First-principles data

PBEsol predicts that Ca₂MgNi₄Sb₃ [P4̄m2] has a unit-cell edge length a of 4.276 angstrom and a cell length c of 10.25 angstrom. r²SCAN predicts that silver replacing arsenic (Ag_As) in Cu₃AsS₄ [P4̄3m] (sublattice concentration 1/4) has a unit-cell edge length a of 5.268 angstrom, a ⟨d⟩ from the doped site to its 4 NNs of 2.459 angstrom and an atomic volume change ΔΩ/Ω0 of 0.663 %. r²SCAN predicts that In₄GaAlSb₆ [C2] has a unit-cell edge length a of 8.121 angstrom, a lattice parameter b of 24.37 angstrom and a cell length c of 3.191 angstrom. r²SCAN gives yttrium replacing calcium (Y_Ca) in calcium ruthenium trioxide (CaRuO₃) [P6₃22] (sublattice concentration 1/6) a unit-cell edge length a of 5.458 angstrom, a cell length c of 5.117 angstrom, a ⟨d⟩ from the doped site to its 6 NNs of 2.294 angstrom and an atomic volume change ΔΩ/Ω0 of -0.676 %.